DFT results

r2SCAN gives MnRu8Pt2Pd (Amm2) (remark: not the ground state) a heat of formation of 0.06 eV/atom.

RPA@r²SCAN gives NbW2S5Se (P3m1) a heat of formation of -0.76 eV/atom.

HSE06 gives La2Ag4Al3Si (P-4m2) (remark: doubtful: it includes the strain energy of another functional's geometry) a heat of formation of -0.36 eV/atom.

HSE06 gives Rb3K2LiP2 (R-3m) a heat of formation of -0.29 eV/atom.

PET-MAD-S 1.6 (machine-learned potential) predicts that HgCd4SSe4 (R3m) has a heat of formation of -0.67 eV/atom.

PBEsol gives AuVS2 (R-3m) a heat of formation of -0.70 eV/atom.

HSE06 gives SrCuMnGe2 (I-4m2) a heat of formation of -0.42 eV/atom.

HSE06+D3(BJ) gives Sc2S2Se (R-3m) (remark: doubtful: it includes the strain energy of another functional's geometry) a heat of formation of -2.12 eV/atom.

MACE-MPA-0 (machine-learned potential) gives Sn2InTe4 (P2/m) a heat of formation of -0.22 eV/atom.

HSE06 gives Mg2SbP3 (Cmc2_1) a heat of formation of -0.30 eV/atom.

PBEsol gives MgIn2SiTeSe3 (Cm) a heat of formation of -0.49 eV/atom.

PBEsol predicts that Hf3Zr3Ge2Si (P-62m) has a heat of formation of -0.71 eV/atom.